{"compound": "SrPb(CO3)2", "space_group": "Cm", "method": "at 0 K, r²SCAN", "largest clamped electro-optic coefficient [pm/V]": 6.56, "maximum clamped electro-optic figure of merit n³r [pm/V]": 41.6, "maximum clamped electro-optic figure of merit n³r/ε (ε along the field) [pm/V]": 2.24}